Simulation summary

[r2SCAN] Cd2 Ni3 Pd3 [#47]: volume per atom = 14 A^3/atom
[optB86b-vdW] Fe5Si [C2/m], spins ferromagnetic (remark: doubtful: it includes the strain energy of another functional's geometry): formation energy from the elements = -0.2 eV atom⁻¹